First-principles data

[r2SCAN+SOC] Ni10ZrY in #47: orbital moment μ_L of Y for spins parallel to the c axis = -0.004 Bohr magnetons, orbital moment μ_L of Zr for spins parallel to the c axis = -0.006 Bohr magnetons
[r2SCAN+SOC] RuFeHf2 in #123: orbital moment μ_L of Fe for spins parallel to the c axis = 0.010 Bohr magnetons
[r2SCAN+SOC] Pd12FeV3 in #123: orbital moment μ_L of Fe for spins parallel to the c axis = 0.062 Bohr magnetons, Fe orbital magnetic moment (spin quantization axis along a) = 0.058 Bohr magnetons
[r2SCAN+SOC] BaSr2CrF8 in P-1: m_orb(Cr) for M ∥ [1 0.75 0.38] = -0.033 Bohr magnetons, m_orb(Cr) for M ∥ [1 −0.44 −0.24] = -0.011 Bohr magnetons
[r2SCAN+SOC] NbMn2Ni9 in P4/mmm: orbital moment μ_L of Nb for spins parallel to the c axis = 0.003 Bohr magnetons, orbital moment μ_L of Mn for spins parallel to the c axis = 0.014 Bohr magnetons, Nb orbital magnetic moment (spin quantization axis along a) = 0.003 Bohr magnetons, Mn orbital magnetic moment (spin quantization axis along a) = 0.013 Bohr magnetons
[r2SCAN+SOC] KNaMnO2 in Cccm: orbital moment μ_L of Mn for spins parallel to the c axis = 0.001 Bohr magnetons, Mn orbital moment for magnetization along the b axis = 0.002 Bohr magnetons
[r2SCAN+SOC] CrAsTe in #29: orbital moment μ_L of Cr for spins parallel to the c axis = -0.009 Bohr magnetons, orbital moment μ_L of As for spins parallel to the c axis = 0.002 Bohr magnetons, orbital moment μ_L of Te for spins parallel to the c axis = 0.005 Bohr magnetons, Cr orbital magnetic moment (spin quantization axis along a) = -0.009 Bohr magnetons, As orbital magnetic moment (spin quantization axis along a) = 0.002 Bohr magnetons, Te orbital magnetic moment (spin quantization axis along a) = 0.005 Bohr magnetons
[r2SCAN+SOC] InMnY2C in #123: orbital moment μ_L of Mn for spins parallel to the c axis = 0.012 Bohr magnetons, orbital moment μ_L of In for spins parallel to the c axis = 0.006 Bohr magnetons, Mn orbital magnetic moment (spin quantization axis along a) = 0.005 Bohr magnetons, In orbital magnetic moment (spin quantization axis along a) = 0.003 Bohr magnetons